{"compound": "non-crystalline In-Zn oxide of metal composition In:Zn = 1:5", "system": "O atom (bonded to 4 Zn; 3.15 Å from the defect) at interstitial H (charge +1; as a hydroxyl; nearest metals Zn at 2.3 Å, Zn at 2.4 Å, Zn at 2.5 Å, Zn at 2.5 Å and Zn at 2.8 Å)", "method": "r²SCAN", "remark": "such values missed their lab check; a learned potential made the glass; the sign means little, as η is near 1", "¹⁷O QCC (C_Q) [MHz]": -2.86, "ηQ": 0.97}
{"compound": "amorphous oxide with a metal composition of In:Ga:Zn = 1:3:6", "system": "O atom (bonded to 4 Zn; 3.09 Å from the defect) at interstitial H (charge +1; as a hydroxyl; nearest metals Zn at 2.4 Å, Zn at 2.4 Å, Zn at 2.5 Å, Ga at 2.6 Å and Zn at 2.6 Å)", "method": "r²SCAN", "remark": "such values missed their lab check; a learned potential made the glass", "¹⁷O QCC (C_Q) [MHz]": 2.10, "ηQ": 0.81}